Computed values

TaF(a) → Ta(a) + F(a) dissociation step on the Al-terminated Al3Ta(110) facet | RPBE//rev-vdW-DF2 | activation barrier from the adsorbed reactant 1.13 eV
CH3CHC* dissociation to CH2CHC* + H* at the (10-11) surface of ruthenium | optB88-vdW//rev-vdW-DF2 (remark: the same calculation in rev-vdW-DF2 missed its lab check) | activation barrier from the adsorbed reactant 0.36 eV
CO2* dissociation to CO* + O* at the (111) surface of platinum | RPBE//rev-vdW-DF2 (remark: the reactant is unbound in this method, so this means little) | activation barrier from the adsorbed reactant 1.67 eV
cyclo[C(CH2CH3)(SiI2)CHCHCHCH]* to cyclo[C(CH2CH3)(SiI)CHCHCHCH]* + I* over Ru/Si-terminated CsCl-type RuSi(110) | RPBE//rev-vdW-DF2 | activation barrier from the adsorbed reactant 0.77 eV
dissociation step *CH3C → *CH3 + *C on the Si-terminated (111) facet of NiSi2 | r²SCAN+rVV10//rev-vdW-DF2 (remark: the same calculation in rev-vdW-DF2 missed its lab check; a stray imaginary mode, so a lower structure may lie near) | activation barrier from the adsorbed reactant 2.36 eV
CHNH(a) → CH(a) + NH(a), IrAl(110), Al/Ir termination | RPBE//rev-vdW-DF2 | activation barrier from the adsorbed reactant 1.34 eV
the reaction SiCl2N(CH3)2* → N(CH3)2* + SiCl2* on Si-terminated tetragonal WSi2(112) | optB88-vdW//rev-vdW-DF2 (remark: the same calculation in rev-vdW-DF2 missed its lab check) | activation barrier from the adsorbed reactant 0.28 eV
loss of F from Al(CH3CH(CH2)CH3)2F* to form Al(CH3CH(CH2)CH3)2* + F* on the CoAl(110) facet with a mixed aluminum–cobalt top layer | optB88-vdW//rev-vdW-DF2 (remark: the same calculation in rev-vdW-DF2 missed its lab check; only an estimate, as no saddle converged) | activation barrier from the adsorbed reactant 0.74 eV | energy of the transition state relative to the gas-phase reactant -1.36 eV
(CH3)3CNH ligand loss from Ta((CH3)3CNH)(NH3)* to give Ta(NH3)* and (CH3)3CNH* on the N-terminated ε-TaN(10-11) surface | RPBE//rev-vdW-DF2 | activation barrier from the adsorbed reactant 0.89 eV
the reaction Ti(CH3CH(CH3)O)(NH2)* → Ti(CH3CH(CH3)O)(NH)* + H* on N/Ti-terminated TiN(100) | rev-vdW-DF2 (remark: this method missed its lab check; the barrier may be too low, as DFT didn't follow the whole path) | activation barrier from the adsorbed reactant 0.82 eV
hydrogen transfer from adsorbed SiH2N(C(CH3)(NCH3))(CH3) to the Si-terminated (011) face of IrSi (axis order b < a < c) to form SiHN(C(CH3)(NCH3))(CH3)* + H* | rev-vdW-DF2 (remark: this method missed its lab check; the saddle has no imaginary mode on a rigid slab; the barrier may be too low, as DFT didn't follow the whole path) | activation barrier from the adsorbed reactant 0.31 eV
reaction CH4* → CH3* + H* on Si-terminated ZrSi2(021) (axes c < a < b) | optB88-vdW//rev-vdW-DF2 (remark: the same calculation in rev-vdW-DF2 missed its lab check) | activation barrier from the adsorbed reactant 1.27 eV | energy of the transition state relative to the gas-phase reactant 1.11 eV
dissociation of adsorbed SiBr2I into SiBr2* and I* on Si-terminated NbSi2(10-12) | r²SCAN+rVV10//rev-vdW-DF2 (remark: the same calculation in rev-vdW-DF2 missed its lab check) | activation barrier from the adsorbed reactant 0.06 eV
elementary step *Al(acac)(CH3) → *Al(CH3) + *acac on Al3Sc(111) (Al/Sc-terminated), acac: acetylacetonate | optB88-vdW//rev-vdW-DF2 (remark: the same calculation in rev-vdW-DF2 missed its lab check; DFT didn't follow the whole path) | activation barrier from the adsorbed reactant 0.51 eV
CH2N* dissociation to HCN* + H* at the (111) surface of iridium | rev-vdW-DF2 (remark: this method missed its lab check; the saddle is mainly another motion than the bond's breaking) | activation barrier from the adsorbed reactant 1.03 eV
CO2* dissociation to CO* + O* at the (111) surface of nickel | RPBE//rev-vdW-DF2 | activation barrier from the adsorbed reactant 1.10 eV | energy of the transition state relative to the gas-phase reactant 1.18 eV
the reaction Ti(N(CH3)2)3* → Ti(N(CH3)2)2* + N(CH3)2* on Al-terminated Al3Ti(110) | r²SCAN+rVV10//rev-vdW-DF2 (remark: the same calculation in rev-vdW-DF2 missed its lab check; the program warned about an electronic state) | activation barrier from the adsorbed reactant 1.05 eV
SiCl3F* → SiCl2F* + Cl* on the Mo/Si-terminated (110) surface of tetragonal MoSi2 | optB88-vdW//rev-vdW-DF2 (remark: the same calculation in rev-vdW-DF2 missed its lab check; the saddle has no imaginary mode on a rigid slab; the barrier may be too low, as DFT didn't follow the whole path) | activation barrier from the adsorbed reactant 0.42 eV | energy of the transition state relative to the gas-phase reactant -1.39 eV
the reaction CH3C* → CH2C* + H* on Si-terminated C49-TiSi2(021) (axes a < c < b) | rev-vdW-DF2 (remark: this method missed its lab check) | activation barrier from the adsorbed reactant 1.06 eV
dissociation of adsorbed Ni(CO)4 into adsorbed Ni(CO)3 and CO on Ni/Si-terminated NiSi(010) (lattice parameters b < a < c) | rev-vdW-DF2 (remark: this method missed its lab check; it probably has a faster way to split) | activation barrier from the adsorbed reactant 0.24 eV | energy of the transition state relative to the gas-phase reactant -1.33 eV
BH2* dissociation to BH* + H* at the (0001) surface of cobalt | rev-vdW-DF2 (remark: this method missed its lab check) | activation barrier from the adsorbed reactant 0.15 eV
elementary step SiH3CH2CHCH2* → CH2CHCH2* + SiH3* on Si-terminated PtSi(011) (b < a < c setting) | rev-vdW-DF2 (remark: this method missed its lab check) | activation barrier from the adsorbed reactant 1.03 eV | energy of the transition state relative to the gas-phase reactant -0.67 eV
surface step SiClOC(CH3)(CHC(CH3)(O))* → acac* + SiCl* on the Co/Si-terminated CoSi(100) surface, acac: acetylacetonate | RPBE//rev-vdW-DF2 (remark: the saddle has no imaginary mode on a rigid slab) | activation barrier from the adsorbed reactant 0.40 eV
reaction Ni(CH2CHCH2)(Cp)* → Ni(CH2CHCH)(Cp)* + H* on Al/Ni-terminated NiAl(110) precovered with 2.1 CH2CHCH2 per nm², A = 0.94 nm² | optB88-vdW//rev-vdW-DF2 (remark: the same calculation in rev-vdW-DF2 missed its lab check on clean surfaces' barriers) | activation barrier from the adsorbed reactant 1.45 eV | energy of the transition state relative to the gas-phase reactant 0.56 eV | energy of the transition state less that on the clean surface, both relative to the gas 0.19 eV
the reaction CH2CH* → CH2C* + H* on Mo(110) | optB88-vdW//rev-vdW-DF2 (remark: the same calculation in rev-vdW-DF2 missed its lab check) | activation barrier from the adsorbed reactant 0.69 eV
CFCOH* dissociation to CFCO* + H* at the (211) surface of rhodium | RPBE//rev-vdW-DF2 | activation barrier from the adsorbed reactant 0.90 eV | energy of the transition state relative to the gas-phase reactant -2.69 eV
elementary step *AlH(Me-amd) → *AlH + *Me-amd on Cu(111), Me-amd: N,N'-dimethylacetamidinate | RPBE//rev-vdW-DF2 (remark: DFT didn't follow the whole path) | activation barrier from the adsorbed reactant 1.73 eV
the reaction Mo(NH3)F2* → Mo(NH3)F* + F* on Mo/N-terminated β-Mo2N(001) | rev-vdW-DF2 (remark: this method missed its lab check) | activation barrier from the adsorbed reactant 0.80 eV
the reaction OH* → H* + O* on Si-terminated CoSi2(111) | r²SCAN+rVV10//rev-vdW-DF2 (remark: the same calculation in rev-vdW-DF2 missed its lab check) | activation barrier from the adsorbed reactant 1.03 eV
the reaction AlH2(Me-amd)* → AlH2* + Me-amd* on Al-terminated θ-CuAl2(001), Me-amd: N,N'-dimethylacetamidinate | optB88-vdW//rev-vdW-DF2 (remark: the same calculation in rev-vdW-DF2 missed its lab check; DFT didn't follow the whole path) | activation barrier from the adsorbed reactant 0.63 eV | energy of the transition state relative to the gas-phase reactant -1.55 eV